Simulation summary

When one impact of a neutral 25 eV O atom on β-Si$_3$N$_4$(0001), bare and reconstructed (incident along the normal, on a line that passes 1.78 Å from N 0.8 Å below the top and 0.46 Å from Si 1.9 Å below the top, slab at 0 K, at the moment of the greatest force on the projectile) is calculated with r2SCAN+rVV10 on r2SCAN geometries (remark: not checked against measurements; one trajectory, not a mean), the E$_{pot}$ − E$_{pot}$(slab at rest, projectile at ∞) is 16.12 eV.